Calculated properties

* Cl/Au(111) with 6.9 Cl atoms nm⁻² adsorbed on the originally clean surface, 0.87 nm² cell: r2SCAN+rVV10 (remark: a rebuilt layer, which a real surface needn't reach; from a provisional projection) average ICOHP of the Cl-Au bonds for added Cl coordinated to 2 Au -1.71 eV, average Cl–Au ICOBI of added Cl atoms coordinated to 2 Au 0.28